First-principles data

compound & space group & method & result \\
\hline
scandium nickel silicide (ScNiSi$_{3}$) & Cmmm, No. 65 & r2SCAN, for the best-conducting or the mean polarisation & lowest plasmon excitation energy (polarization-averaged or polarized along the best-conducting direction) 18.28 eV \\
sodium lithium iodide (NaLi$_{3}$I$_{4}$) & Pca2$_{1}$, No. 29 & r2SCAN+rVV10 & low-frequency dielectric constant 5 \\